Simulation summary

| crystal | system | method | remark | interatomic distance between the reacting hydrogen and carbon atoms at the transition state [Å] | interatomic distance between the reacting ruthenium and oxygen atoms at the transition state [Å] | interatomic distance between the reacting oxygen and hydrogen atoms at the transition state [Å] | reacting Ru-C distance at the transition state, shortest of 5 [Å] | r_TS(Ru–C), longest of 5 reacting contacts [Å] |
|---|---|---|---|---|---|---|---|---|
| SiOCH model surface of methylated a-SiO2 (2.8 Si-CH3/nm², 1.4 OH/nm²) | reaction O-H* + RuCpEt(CO)2 → O-RuEt(CO)2* + CpH (RuCpEt(CO)2 = dicarbonyl(cyclopentadienyl)(ethyl)ruthenium) at a full inhibitor layer of acetic acid (bound by AcOH + OH* → C2H3O2* + H2O; 0.7 per nm²), 1.45 nm² supercell | r2SCAN+rVV10 | one patch of a glass that a learned potential made; the slab may have a lower form | 1.30 | 2.10 | 1.34 | 2.50 | 3.27 |